With r²SCAN, we obtain for CdC7H2O6·3H2O (P1) (remark: signs depend on the cell's orientation) an electrons' part of the Pockels coefficient (r33) of -1.33 pm/V, an electrons' part of the Pockels coefficient (r22) of 0.71 pm/V, an electrons' part of the Pockels coefficient (r13) of 0.00 pm/V, an electrons' part of the Pockels coefficient (r53) of -0.22 pm/V, an electrons' part of the Pockels coefficient (r32) of 0.16 pm/V and an electrons' part of the Pockels coefficient (r23) of 0.13 pm/V.
With r2SCAN and r2SCAN+rVV10, we obtain for indium sulfide (I41md) (remark: signs depend on the cell's orientation) an electrons' part of the Pockels coefficient (r33) of -1.84 pm/V, an electrons' part of the Pockels coefficient (r51) of 0.42 pm/V and an electrons' part of the Pockels coefficient (r13) of 0.41 pm/V.